First-principles data

compound, symmetry, method, result
Ba₃PbTe₄, "Pmmm, #47", r2SCAN+rVV10, formation energy from the elements -1.68 eV/atom
Cr₄Sn₃(BP₃O₁₂)(PO₄)₅, "Cm, #8", r2SCAN+U, bulk modulus 47 GPa